r2SCAN+rVV10 gives AgLaSe<sub>3</sub>Sr (space group Cmcm) an electrons per atom (filled shells, Ag 4d) of 9.8, a band centre from the valence band top (filled shells, Ag 4d) of -3.82 eV, an electrons per atom (filled shells, La 5d) of 1.9, an electrons per atom (filled shells, La 4f) of 0.2, a band centre from the valence band top (filled shells, La 4f) of -1.12 eV and an electrons per atom (filled shells, Se 4p) of 4.9.
HSE06 hybrid DFT predicts that GeMgMnO<sub>4</sub> (space group Imma) has a calculated least direct gap of 1.76 eV.
r2SCAN meta-GGA gives α-Al<sub>2</sub>B<sub>2</sub>O<sub>7</sub>Rb<sub>2</sub> an electron mass (along [101]) of 0.53 m_e and an electron mass (across that direction) of 0.49 m_e.
r2SCAN meta-GGA predicts that Ti2FePt9 (space group P4/mmm) has a states at the Fermi level per eV per atom of its element (Ti 3d) of 0.17, a states at the Fermi level per eV per atom of its element (Fe 3d) of 0.44 and a states at the Fermi level per eV per atom of its element (Pt 5d) of 0.41.